Simulation summary

Formula & Case & Theory & Remark & Result \\
\hline
Si(110) with a monolayer of H (one on each outermost Si atom) & etch step (*Si)(*SiH)2SiH + H2(g) → (*Si)(*SiH)SiH2 + *SiH2 (H2 breaking the Si-Si chain bond), 1.25 nm² surface cell & RPBE//r²SCAN+rVV10 & not checked against measurements & adsorption energy before reaction (negative if bound) 0.01 eV; reaction energy (from the separated reactants to the product) 1.15 eV \\
amorphous InGaZnO4 (cooled at 270 K/ps) & O atom (bonded to 2 Ga and 2 Zn; 3.85 Å from the defect) at interstitial H (charge +1; as a hydroxyl; nearest metals Ga at 2.3 Å, Zn at 2.5 Å, Zn at 2.6 Å, Ga at 2.6 Å and Zn at 2.8 Å) & DFT-r2SCAN & not checked against measurements; a learned potential made the glass; includes a lasting rearrangement of the glass; without the cell's charged background, about 0.2 eV higher per unit of positive charge; with the core hole its sign may differ & initial-state O 1s binding-energy shift (relative to its element's mean in the defect-free film) 0.94 eV; initial-state O 1s binding-energy shift (relative to the same atom without the defect) 0.12 eV \\
loss of one Br atom from adsorbed SiBr$_3$CH$_3$ to the surface, forming SiBr$_2$CH$_3$* and Br*, on Si-terminated TaSi$_2$(10$\bar{1}$2) & - & RPBE//rev-vdW-DF2 & not checked against measurements & reaction energy (each species adsorbed separately) -0.55 eV \\
freestanding (111)-oriented cubic Fm-3m ZrO$_2$ thin film with a thickness of 4 cation layers & bare slab, symmetry preserved & LDA on r²SCAN+rVV10 geometries & not checked against measurements & energy of the crystal that it was cut from relative to the bulk monoclinic (P21/c) phase 94.9 meV per cation \\
amorphous HfO2 with 6.7 F per nm² & ligand transfer F* + HI → I* + HF, which hands I to a top Hf atom (originally bonded to 5 F and 1 O), 1.19 nm² cell & r²SCAN+rVV10 & one patch of a glass that a learned potential made; the surface is metastable, as it has a lower form & zero-point correction to the adsorption energy before reaction 0.03 eV; zero-point correction to the reaction energy (from the separated reactants to the separated products) 0.06 eV \\
AlMe3 adsorbed on α-cristobalite SiO2(101) with 4.9 single silanols per nm² & coverage 0.61 per nm², intact & RPA+rSE@PBEsol//r²SCAN+rVV10 & not checked against measurements; counts from the monomer, though the vapour can be largely dimers & adsorption energy (negative if bound) -1.04 eV \\
OH-terminated amorphous Al$_2$O$_3$ (7.2 OH nm⁻²) & reaction O-H* + MoF6 → O-MoF5* + HF at a full inhibitor layer of ethanol (bound by EtOH + OH* → C2H5O* + H2O; 5.4 per nm²), less one molecule per cell,, 1.11 nm² surface unit cell, gas-phase pressure of 10 Pa & transition-state theory on optB88-vdW//r²SCAN+rVV10 & not checked against measurements; one patch of a glass that a learned potential made; the slab has a lower form; with estimated vibrations & log10 of the rate constant of the reaction from the adsorbed state in s⁻¹ (400 °C) 2.9 \\
Mo(PF$_2$)* on Mo(110) & - & r²SCAN+rVV10//rev-vdW-DF2 & the same calculation in rev-vdW-DF2 missed its lab check; some starts fell apart, so it may be short-lived & formation energy (against Mo(s), HF(g), PH3(g) and H2(g)) -1.62 eV \\
180° wall between polar domains on the (31$\bar{4}$0) plane of wurtzite SiC & kinked IDB*, kink spacing 3½ cells, migrating by kink motion, +4% biaxial strain perpendicular to the polar axis & LDA on r²SCAN+rVV10 geometries & not checked against measurements & wall energy 436.2 mJ/m²; barrier for the whole wall to move one step 224.3 mJ/m² \\
SiF$_4$* dissociation to SiF$_3$* + F* at the (211) surface of iridium & - & RPBE//rev-vdW-DF2 & the reactant is unbound in this method, so this means little & activation barrier from the adsorbed reactant 0.96 eV \\
(0001) surface of β-Si$_3$N$_4$ with OH and NH coverages of 6.0 and 6.0 nm⁻² & - & HSE06 ΔSCF on r²SCAN+rVV10 geometries & its lab check passed, but had no case like this; the surface is metastable, as it has a lower form & core-level Si 2p3/2 binding energy (interior line, about 4 Å deep, from the vacuum level, calibrated to one measured line) 107.14 eV; core-level N 1s binding energy (interior line, about 4 Å deep, from the vacuum level, calibrated to one measured line) 402.90 eV \\
bare Ru(0001) & full inhibitor layer of ethanethiol (bound by EtSH → C2H5S* + ½ H2), 1.57 nm² cell, 6.3 molecules per nm² & rev-vdW-DF2//r²SCAN+rVV10 & r2SCAN+rVV10 missed its lab check on layers' densities and losses & mean reaction energy per molecule -1.97 eV; reaction energy of putting back the most weakly held molecule -1.16 eV \\
carbon at the coincidence-lattice interface of copper (111) with the nitrogen-terminated (111) face of TiN & 0.66 nm² of interface per solute atom, surface cell ratio 4:3, relative rotation 30°, residual TiN strain -2.4% / -2.4% & DFT-r2SCAN & not checked against measurements; an idealized interface, with no sites tried inside the TiN & free-surface segregation energy from an interstitial site in bulk Cu (negative if bound) (solute on the TiN fracture surface) -1.96 eV \\
TiN(100) (clean surface) & reaction CHO2* → CHO* + O* at a full inhibitor layer of HCOOH (bound by HCOOH → CHO2* + ½ H2; 5.6 per nm²), 1.78 nm² supercell & rev-vdW-DF2//r²SCAN+rVV10 & r2SCAN+rVV10 missed its lab check on layers' densities and losses; the products may lie far above their lowest places & reaction energy (to the adsorbed products) 2.33 eV \\
a-SiO$_2$ with OH:Si = 1:6 (Si$_{36}$O$_{75}$H$_6$ cell) & one Ar atom & r²SCAN on r²SCAN+rVV10 geometries & not checked against measurements; the glass is a bond-switching model & barrier to permeation (highest point of the easiest path through the glass, relative to the free gas, median over 5 cells) 1.15 eV; barrier to diffusion (highest point of the easiest path through the glass, relative to the lowest site, median over 5 cells) 1.21 eV \\
the gas-phase dissociative electron attachment e⁻ + Mo(iPrCp)H → Mo(iPrCp)⁻ + H & - & r²SCAN-D4//ωB97X-D3(BJ) & not checked against measurements; a ground state's spin is unsure & thermochemical threshold energy at 0 K 1.97 eV \\